Compound; Space group; Functional; Result
Bi1 La3 S2; P-3m1, no. 164; r2SCAN+rVV10; "unscreened free-electron (Drude) plasma energy 2.88 eV; minimum unscreened plasma energy over polarizations 2.18 eV; energy of the lowest plasmon mode 11.83 eV; αs (opaque sample) 57 %; daylight transmittance of a 10 nm film 57 %; width of the energy range where the principal components of Re ε differ in sign 0.00 eV"
C28H22N4; P-1; r2SCAN+rVV10; cell volume per atom 8.9 Å^3/atom
Cs2CeAc2S6; C2/m; HSE06; calculated E_gap 2.53 eV
Au1 I6 Pa1; P-1, no. 2; r2SCAN+rVV10; cell volume per atom 40.9 Å^3/atom